First-principles data

formula	symmetry	method	κ-weighted median phonon MFP (HSE06, BTE, 300 K) [nm]	relative weight of the four-phonon channel in the scattering of phonons that carry heat, from HSE06-based Boltzmann transport at 300 K [%]
ZnNiGe2O6	C2/c, monoclinic	HSE06	47.6	12.4